First-principles data

We ran DFT-r2SCAN on an ordered alloy with S on 1 of 8 As sites in GaAs (space group F-43m) (neutral Ga8As7S cell of symmetry F-43m, in tension along [111], other stresses relaxed) and found that its transverse strain (perpendicular to the load and to [1-10], at 1% tensile strain) is -0.2 %, its transverse strain (perpendicular to the load and to [1-10], at 2.5% tensile strain) is -0.6 %, its transverse strain (perpendicular to the load and to [1-10], at 5% tensile strain) is -1.1 %, its transverse strain (perpendicular to the load and to [1-10], at 7.5% tensile strain) is -1.5 %, its transverse strain (perpendicular to the load and to [1-10], at 10% tensile strain) is -1.8 % and its transverse strain (perpendicular to the load and to [1-10], at 11.2% tensile strain) is -1.9 %.

When aluminium nitride (space group No. 186) (wurtzite, uniaxial tension along [0001], all other stress components relaxed) is calculated with DFT-r2SCAN, the transverse strain (perpendicular to the load and to [2-1-10], at 15% tensile strain) is -1.3 %, the transverse strain (perpendicular to the load and to [2-1-10], at 15.8% tensile strain) is -1.3 %, the transverse strain (perpendicular to the load and to [2-1-10], at 17.5% tensile strain) is -1.2 % and the transverse strain (perpendicular to the load and to [2-1-10], at 20% tensile strain) is -1.0 %.

When tungsten silicide (space group No. 139) (C11b crystal, stretched in the [101] direction, cell otherwise free to relax) is calculated with DFT-r2SCAN, the transverse strain (perpendicular to the load and to [010], at 1% tensile strain) is -0.1 %, the transverse strain (perpendicular to the load and to [010], at 2.5% tensile strain) is -0.3 %, the transverse strain (perpendicular to the load and to [010], at 5% tensile strain) is -0.6 %, the transverse strain (perpendicular to the load and to [010], at 7.5% tensile strain) is -0.9 % and the transverse strain (perpendicular to the load and to [010], at 10% tensile strain) is -1.2 %.

When nickel monosilicide (space group No. 62) (MnP-type phase, cell edges b < a < c, stretched along [110] with zero transverse and shear stresses) is calculated with DFT-r2SCAN (remark: the structure may change to another form before the highest stress), the transverse strain (along [001], at 12.8% tensile strain) is -0.5 %, the transverse strain (along [001], at 13.1% tensile strain) is -0.4 %, the transverse strain (along [001], at 13.8% tensile strain) is -0.6 %, the transverse strain (along [001], at 15% tensile strain) is -0.9 % and the transverse strain (along [001], at 17.5% tensile strain) is -1.4 %.

When nickel monoaluminide (space group No. 221) (under [211] uniaxial tensile stress) is calculated with DFT-r2SCAN, the transverse strain (along [01-1], at 15% tensile strain) is -7.8 %, the transverse strain (along [01-1], at 17.5% tensile strain) is -9.1 %, the transverse strain (along [01-1], at 18.1% tensile strain) is -9.5 %, the transverse strain (along [01-1], at 18.8% tensile strain) is -9.9 %, the transverse strain (along [01-1], at 20% tensile strain) is -10.7 % and the transverse strain (along [01-1], at 21.3% tensile strain) is -11.6 %.

We ran DFT-r2SCAN on gallium mononitride (space group No. 186) (wurtzite phase, tensile loading along [2-1-10] at a fixed pressure of −2 GPa, remaining stresses relaxed, stress and strain measured from the hydrostatically loaded crystal) and found that its transverse strain (perpendicular to the load and to [0001], at 30% tensile strain) is -13.0 %.

When C (space group P63/mmc) (graphitic structure, in tension along [2-1-10], other stresses relaxed) is calculated with r2SCAN+rVV10, the transverse strain (along [0001], at 1% tensile strain) is 0.2 %, the transverse strain (along [0001], at 2.5% tensile strain) is 0.4 %, the transverse strain (along [0001], at 5% tensile strain) is 0.2 %, the transverse strain (along [0001], at 7.5% tensile strain) is -0.1 %, the transverse strain (along [0001], at 10% tensile strain) is 0.6 % and the transverse strain (along [0001], at 12.5% tensile strain) is 1.0 %.

When a periodically ordered alloy containing 1 Si_Ge per 2 Ge lattice sites in germanium (space group No. 227) (neutral GeSi supercell, space group F-43m, uniaxial tension along [111], all other stress components relaxed) is calculated with DFT-r2SCAN, the transverse strain (perpendicular to the load and to [1-10], at 1% tensile strain) is -0.1 %, the transverse strain (perpendicular to the load and to [1-10], at 2.5% tensile strain) is -0.3 %, the transverse strain (perpendicular to the load and to [1-10], at 5% tensile strain) is -0.6 %, the transverse strain (perpendicular to the load and to [1-10], at 7.5% tensile strain) is -0.8 %, the transverse strain (perpendicular to the load and to [1-10], at 10% tensile strain) is -1.0 % and the transverse strain (perpendicular to the load and to [1-10], at 12.5% tensile strain) is -1.1 %.

We ran DFT-r2SCAN on elemental silicon (space group No. 227) (uniaxial tension along [111] superimposed on a constant hydrostatic tensile stress of 2 GPa, other stress components relaxed, stress and strain relative to the hydrostatic state) and found that its transverse strain (perpendicular to the load and to [1-10], at 1% tensile strain) is -0.1 %, its transverse strain (perpendicular to the load and to [1-10], at 2.5% tensile strain) is -0.4 %, its transverse strain (perpendicular to the load and to [1-10], at 5% tensile strain) is -0.6 %, its transverse strain (perpendicular to the load and to [1-10], at 7.5% tensile strain) is -0.9 %, its transverse strain (perpendicular to the load and to [1-10], at 10% tensile strain) is -1.0 % and its transverse strain (perpendicular to the load and to [1-10], at 12.5% tensile strain) is -1.1 %.

When aluminium (space group No. 225) (under [100] uniaxial tensile stress) is calculated with DFT-r2SCAN (remark: past the first instability in r2SCAN), the transverse strain (perpendicular to the load and to [010], at 35% tensile strain) is -4.4 % and the transverse strain (perpendicular to the load and to [010], at 37.5% tensile strain) is -4.5 %.

We ran DFT-r2SCAN on Al2O3 (space group R-3c) (corundum-type structure, in tension along [0001], other stresses relaxed) and found that its transverse strain (perpendicular to the load and to [2-1-10], at 1% tensile strain) is -0.2 %, its transverse strain (perpendicular to the load and to [2-1-10], at 2.5% tensile strain) is -0.4 %, its transverse strain (perpendicular to the load and to [2-1-10], at 5% tensile strain) is -0.8 %, its transverse strain (perpendicular to the load and to [2-1-10], at 7.5% tensile strain) is -1.1 %, its transverse strain (perpendicular to the load and to [2-1-10], at 10% tensile strain) is -1.3 % and its transverse strain (perpendicular to the load and to [2-1-10], at 12.5% tensile strain) is -1.6 %.

We ran DFT-r2SCAN on elemental tantalum (space group No. 229) (relaxed [111] tensile loading at a fixed hydrostatic pressure of 8 GPa, with the pressurized crystal as the stress and strain reference) (remark: past the first instability in r2SCAN) and found that its transverse strain (perpendicular to the load and to [1-10], at 22.5% tensile strain) is -6.3 %, its transverse strain (perpendicular to the load and to [1-10], at 25% tensile strain) is -6.8 %, its transverse strain (perpendicular to the load and to [1-10], at 27.5% tensile strain) is -7.2 %, its transverse strain (perpendicular to the load and to [1-10], at 30% tensile strain) is -7.6 %, its transverse strain (perpendicular to the load and to [1-10], at 32.5% tensile strain) is -8.1 % and its transverse strain (perpendicular to the load and to [1-10], at 35% tensile strain) is -8.5 %.